Computed values

Task: estimate the BEEF-vdW result for Hf substituting for Y in β-Y2Si2O7 (C2/m) (1 in 6).
Answer: substitutional energy 2.94 eV

Task: estimate the PBEsol result for the (010) surface of orthorhombic CaBi2O4 (calcium bismuth oxide) (Fdd2, orthorhombic) (11.9 Å slab).
Answer: surface energy 0.48 J m⁻²

Q: What does PBEsol give for orthorhombic intermetallic FeNiMn12Pd2 (Amm2, orthorhombic) (remark: doubtful)?
A: The V/N is 10.9 Å³/atom.

Q: What does r2SCAN give for Cl_N (site 3 of 4) in trigonal Ta3W3C2N4 (P3m1, trigonal) (on 1 of 16 sublattice sites)?
A: The electronic DOS in a window of about ±0.4 eV centered on the Fermi energy is 0.231 states/eV per atom.

Q: What does r2SCAN give for the (11-20) surface of MoNiCu (P-6m2) (4.1 Å film)?
A: The mean nearest-neighbour distance is 2.515 Å, the slab thickness between the outermost nuclei is 2.671 Å and the shortest interatomic distance is 2.515 Å.

Q: What does r2SCAN+SOC give for the (110) surface of tetragonal Y4HfN5 (yttrium hafnium nitride) (I4/m, tetragonal) (5.3 Å slab)?
A: The vacuum work function is 2.35 eV.

Task: estimate the TM result for tetragonal Ba6SbAsCl2Br4 (I4/mmm, tetragonal).
Answer: ΔH_f -2.03 eV/atom

Task: estimate the PBEsol result for SrSnS2 (P21/m).
Answer: V/N 25.6 Å³/atom

Task: estimate the HSE06 result for tetragonal CaAl2Te4 (calcium aluminum telluride) (P4/nbm, tetragonal).
Answer: calculated lowest direct band-gap energy E_dir 2.046 eV

Q: What does r2SCAN+D3(BJ)-ATM give for neutral Zr_Sr in monoclinic Sr2ZrSnO6 (strontium zirconium tin oxide) (C2/m, monoclinic) (30-atom simulation cell, with respect to the elemental phases) (remark: doubtful: it includes the strain energy of another functional's geometry)?
A: The energy of formation is 2.48 eV.

Q: What does AM05 give for Bi_Ge in chalcopyrite ZnGeAs2 (on 1 of 8 sublattice sites) (remark: doubtful: it includes the strain energy of another functional's geometry)?
A: The substitutional energy is 1.18 eV.

Task: estimate the r2SCAN result for monoclinic ordered Ta0.5Nb1.5NiSi2 (Cm, monoclinic).
Answer: electronic DOS in a window of about ±0.4 eV centered on the Fermi energy 0.303 states/eV per atom, polycrystalline shear modulus in the Voigt-Reuss-Hill approximation 138.1 GPa, VRH-averaged elastic modulus E 342.5 GPa, mixing energy relative to Nb2NiSi2 and Ta2NiSi2 in the Immm structure -1.031 meV atom⁻¹, ν_VRH 0.240 and polycrystalline P-wave velocity 7.048 km/s

Q: What does PBEsol give for a (110)-oriented tetragonal intermetallic Cu8Sn surface (I4/mmm, tetragonal) (11.0 Å slab)?
A: The surface energy is 1.90 J m⁻².

Task: estimate the r2SCAN result for a (100)-oriented tetragonal intermetallic TiNi2Al5 surface (I4/mmm, tetragonal) (5.9 Å slab).
Answer: surface energy 1.90 J m⁻²

Q: What does PBEsol give for a (0001)-oriented hexagonal intermetallic Ba3Sr3Ca surface (P63/m, hexagonal) (3.4 Å slab)?
A: The electronic DOS in a window of about ±0.2 eV centered on the Fermi energy is 2.751 states/eV per atom.

Task: estimate the SevenNet-0 (machine-learned potential) result for a neutral Bi-on-Sc antisite in Sc2IrBiO8 (Cmmm) (24-atom cell, from the pure elements) (remark: not the ground state).
Answer: energy of formation 6.20 eV

Q: What does PBEsol give for monoclinic intermetallic TaNb2W3Al2 (C2, monoclinic)?
A: The ΔH_f is -0.12 eV/atom.

Task: estimate the rVV10 result for a sheet of IrPS3Se (C2/m) (1 layer).
Answer: cleaving energy 0.38 J m⁻²

Task: estimate the r2SCAN+D4 result for a (010)-oriented monoclinic Ga3P2As surface (Cc, monoclinic) (5.8 Å slab).
Answer: surface energy 1.01 J m⁻²

Q: What does AM05 give for Zr_Pt (site 2 of 2) in TiAl3-type VPt3 (on 1 of 27 sublattice sites)?
A: The electronic DOS in a window of about ±0.4 eV centered on the Fermi energy is 0.930 states/eV per atom, the DOS spin polarization near E_F is 22.18 %, the net spin magnetisation per cell is 5.375 Bohr magnetons and the maximum site-projected spin moment is 0.768 Bohr magnetons.

Task: estimate the r2SCAN+rVV10 result for a (010)-oriented orthorhombic Pd5NiGeSi2 surface (Amm2, orthorhombic) (5.6 Å slab).
Answer: surface energy 1.80 J m⁻²

Task: estimate the r2SCAN result for the (10-11) surface of trigonal Cu2SnP2 (copper tin phosphide) (P-3m1, trigonal) (8.8 Å slab).
Answer: vacuum work function 4.50 eV

Task: estimate the PBEsol result for neutral V_Ag (site 2 of 2) in tetragonal intermetallic Mg5LaAg4 (P4/mmm, tetragonal) (periodic cell with 40 atoms).
Answer: electronic DOS in a window of about ±0.4 eV centered on the Fermi energy 0.464 states/eV per atom

Task: estimate the HSE06 result for tetragonal intermetallic IrNi3 (P4/mmm, tetragonal) (remark: doubtful: the cells may be in different spin or electronic states, so their differences needn't come from the stated change).
Answer: magnetization M 0.83 Bohr magnetons per atom